First-principles data

At the r2SCAN level, Y replacing Hf (Y_Hf) in HfZrO₄ in Pc (total spin moment of 1 μB in the 0 charge state and 0 μB in the -1 charge state) (remark: the same atoms are lower as another defect) shows a mass-weighted displacement ΔQ between the charge states (0/-1) of 2.52 amu^½ Å and a largest displacement of an atom between the charge states (0/-1) of 0.13 Å.
At the HSE06 level, interstitial Li in monoclinic HfO2 in P21/c (net spin 0 μB at charge +1 and 1 μB at charge 0) (remark: one charge is never the lowest (negative U)) shows a mass-weighted displacement ΔQ between the charge states (+1/0) of 2.29 amu^½ Å and a largest displacement of an atom between the charge states (+1/0) of 0.19 Å.
According to r2SCAN, Se on O's site in InGaZnO4 in P2/m (with its cations ordered, on the O site with 2 Ga + 2 Zn neighbours at a mean 2.03 Å, net spin 0 μB at charge +2 and 1 μB at charge +1) (remark: one charge is never the lowest (negative U)) has a mass-weighted displacement ΔQ between the charge states (+2/+1) of 11.78 amu^½ Å and a largest displacement of an atom between the charge states (+2/+1) of 0.78 Å.
At the HISS level, an Au substitutional neighboring a C substitutional (Au_Si–C_Si) in diamond cubic Si in Fd3̄m (total spin moment of 0 μB in the +1 charge state and 1 μB in the 0 charge state) shows a mass-weighted displacement ΔQ between the charge states (+1/0) of 1.54 amu^½ Å and a largest displacement of an atom between the charge states (+1/0) of 0.09 Å.
According to HISS, Sb replacing Ga (Sb_Ga) in hexagonal GaN (total spin moment of 0 μB in the +2 charge state and 1 μB in the +1 charge state) has a mass-weighted displacement ΔQ between the charge states (+2/+1) of 2.16 amu^½ Å and a largest displacement of an atom between the charge states (+2/+1) of 0.16 Å.
According to HSE06, an O vacancy near the interface of amorphous Al2O3 on amorphous InGaZnO4 (6.6 Å into the amorphous InGaZnO4 from interface 2, at a site bonded to 2 Ga + 1 In + 1 Zn) (remark: one site in one model; the glass itself may hold the carrier; includes a wider rearrangement of the stack; not converged with the cell's size; a lower structure may be missing; this method missed its lab check; includes rebonding) has a mass-weighted displacement ΔQ between the charge states (+2/0) of 23.0 amu^½ Å.
According to HSE06, interstitial C in wurtzite AlN in P63mc (net spin 0 μB at charge +2 and 1 μB at charge +1, in a metastable form at charge +2) has a mass-weighted displacement ΔQ between the charge states (+2/+1) of 3.56 amu^½ Å and a largest displacement of an atom between the charge states (+2/+1) of 0.58 Å.
At the HSE06 level, extra H atom at an interstitial site near the amorphous Hf₀.₅Zr₀.₅O₂/amorphous SiO₂ interface (on the a-Hf₀.₅Zr₀.₅O₂ side, 0.1 Å from interface 1, bonds: 1 O at charge +1, 1 Hf at charge -1) (remark: one site in one model; one charge is only metastable; its depth differs with its charge; this method missed its lab check; includes rebonding) shows a mass-weighted displacement ΔQ between the charge states (+1/0) of 5.4 amu^½ Å.
At the r2SCAN level, Cl on C's site in 4H-SiC in P63mc (on the hexagonal site of C, net spin 0 μB at charge +3 and 1 μB at charge +2, in a metastable form at charge +3) shows a mass-weighted displacement ΔQ between the charge states (+3/+2) of 1.35 amu^½ Å and a largest displacement of an atom between the charge states (+3/+2) of 0.23 Å.
According to DD-r²SCAN, Cr replacing In (Cr_In) in cubic In₂O₃ (6-fold O-coordinated In site, mean distance 2.18 Å, total magnetic moment 2 μB for q = +1 and 3 μB for q = 0, metastable configuration for q = +1) has a mass-weighted displacement ΔQ between the charge states (+1/0) of 1.52 amu^½ Å and a largest displacement of an atom between the charge states (+1/0) of 0.14 Å.
At the HSE06 level, Ca replacing Al (Ca_Al) in α-Al₂O₃ (total spin moment of 3 μB in the +2 charge state and 2 μB in the +1 charge state) (remark: the spin is unsure) shows a mass-weighted displacement ΔQ between the charge states (+2/+1) of 1.68 amu^½ Å and a largest displacement of an atom between the charge states (+2/+1) of 0.17 Å.
At the r2SCAN level, interstitial Rh in beta-Si3N4 in P63/m (net spin 0 μB at charge -1 and 1 μB at charge -2) (remark: one charge is never the lowest (negative U)) shows a mass-weighted displacement ΔQ between the charge states (-1/-2) of 2.13 amu^½ Å and a largest displacement of an atom between the charge states (-1/-2) of 0.17 Å.